A Nb dopant on a Ba site (NbBa) in rhombohedral barium metatitanate was studied in DFT-r2SCAN, where its Nb–O nearest-neighbour bond length for charge +3 equals 1.93 Å, its Nb dopant offset from the lattice site at q = +3 equals 1.01 Å, its Nb–O nearest-neighbour bond length for charge +2 equals 2.00 Å and its Nb dopant offset from the lattice site at q = +2 equals 0.95 Å.